Simulation summary

Crystal & Symmetry & Method & Bulk modulus [GPa] \\
\hline
BaCaAlO3Cl & P4/nmm, no. 129 & r²SCAN & 67 \\
CaZnBi2 & I4/mmm, no. 139 & r2SCAN+rVV10 & 42 \\
C14 Laves phase ZrTc2 & - & r²SCAN & 228 \\
CoAs2O6 & P-31m, no. 162 & r2SCAN+U+rVV10 & 176 \\
MnPt2Se6 & C2/m & r2SCAN+rVV10 & 39 \\
Y2CoMnO6 & P21/c & r²SCAN & 195 \\
Pd2Sn3 & P63/mmc, no. 194 & r²SCAN & 100 \\
BiCoC3O3 & I41/amd, no. 141 & r2SCAN+rVV10 & 14 \\
Dy3Ni2B2N3 & I4/mmm & r²SCAN & 194 \\
InGaN2 & Pna21 & r2SCAN+rVV10 & 170 \\
CaAl2O4 & P21/m, no. 11 & r²SCAN & 169 \\
SrGa4O7 & C2/c & r2SCAN+rVV10 & 103 \\